Computed values

r²SCAN gives CsHf2N5Zr2 [#166] a bulk modulus of 166 GPa.
r²SCAN predicts that Al2In6N10SnZn [#4] has a shear modulus of 71 GPa and a Young's modulus of 184 GPa.